Simulation summary

Q: What does GGA-PBEsol give for monoclinic CsPbH [P21/m] (remark: without LO-TO splitting)?
A: The maximum zone-center phonon frequency (no LO-TO splitting) is 1344 cm^-1.

Q: What does SevenNet-l3i5 (machine-learned potential) give for RhNi4 [I4/mmm] (remark: without LO-TO splitting)?
A: The maximum zone-center phonon frequency (no LO-TO splitting) is 268 cm^-1.

Q: What does MACE-MPA-0 (machine-learned potential) give for Sr2BiPO6 [Cmc21] (remark: without LO-TO splitting)?
A: The maximum zone-center phonon frequency (no LO-TO splitting) is 983 cm^-1.

Q: What does MACE-MPA-0 (machine-learned potential) give for rhombohedral Al2V3Mo2 [R-3m] (remark: without LO-TO splitting)?
A: The maximum zone-center phonon frequency (no LO-TO splitting) is 346 cm^-1.

Task: estimate the GGA-PBEsol result for monoclinic Sr2Mg2ZnHg3Si4 [Cm] (remark: without LO-TO splitting).
Answer: maximum zone-center phonon frequency (no LO-TO splitting) 304 cm^-1

Task: estimate the SevenNet-l3i5 (machine-learned potential) result for tetragonal La3Pd2 [I4/mmm] (remark: doubtful: it relaxed to a cell whose proportions differ from the given one's by over 8%; without LO-TO splitting).
Answer: maximum zone-center phonon frequency (no LO-TO splitting) 104 cm^-1

Q: What does PET-OMat-S (machine-learned potential) give for Sc2Au [I4/mmm] (remark: without LO-TO splitting)?
A: The maximum zone-center phonon frequency (no LO-TO splitting) is 220 cm^-1.

Task: estimate the PET-MAD-S 1.6+D3(BJ) (machine-learned potential) result for orthorhombic AtIBr2 [Cmc21] (remark: doubtful: it relaxed to a cell whose proportions differ from the given one's by over 8%; without LO-TO splitting).
Answer: maximum zone-center phonon frequency (no LO-TO splitting) 213 cm^-1

Q: What does MACE-MPA-0 (machine-learned potential) give for PdNi2InSb [P3m1] (remark: without LO-TO splitting)?
A: The maximum zone-center phonon frequency (no LO-TO splitting) is 239 cm^-1.

Q: What does r²SCAN+D3(BJ) give for orthorhombic Ti2N2BrI [Pmm2] (remark: without LO-TO splitting)?
A: The maximum zone-center phonon frequency (no LO-TO splitting) is 646 cm^-1.

Q: What does PET-MAD-S 1.6 (machine-learned potential) give for hexagonal YNbCN [P-6m2] (remark: without LO-TO splitting)?
A: The maximum zone-center phonon frequency (no LO-TO splitting) is 658 cm^-1.

Task: estimate the MACE-MPA-0 (machine-learned potential) result for rhombohedral Cd6ZnTe7 [R3m] (remark: without LO-TO splitting).
Answer: maximum zone-center phonon frequency (no LO-TO splitting) 165 cm^-1